1. interstitial copper near the interface of SiO2 on Si3N4, 0.5 Å into the amorphous SiO2 from interface 2, bonded to 2 N + 2 O at charge +2, bonded to 1 N + 1 O + 2 Si at charge -1: HSE06 (remark: one site in one model; this method missed its lab check) a_iso (63Cu, atom with the most spin, q = 0) -39.9 MHz